DFT results

compound; theory; closest Hf(ads)–N(surf) contact [Å]; shortest bond from adsorbate Hf to surface Hf [Å]; closest Br(ads)–Hf(surf) contact [Å]; closest N(ads)–Hf(surf) contact [Å]; longest Hf-Br bond length in the adsorbate [Å]; Hf–N bond length in the adsorbate [Å]
adsorbed Hf(NH)Br4 on Hf/N-terminated HfN(100); rev-vdW-DF2; 2.34; 3.20; 2.70; 2.07; 2.88; 1.99